## HF-modified (6.9 nm⁻²) reconstructed a-InGaZnO$_4$ surface with OH, recoil ejection of GaF2 from the surface, GaF$_2$ with 2 Ga-O bonds to the surface given a translational kick straight out along the normal, its Ga starting 1.08 Å under the highest atom, in a 1.16 nm² cell at 0 K
r2SCAN molecular dynamics results
remark: not checked against measurements; a learned potential made the glass
outward translational energy of desorbed GaF$_2$ (estimated, 11.92 eV recoil): 0.68 eV
outward translational energy of desorbed GaF$_2$ (estimated, 12.58 eV recoil): 1.58 eV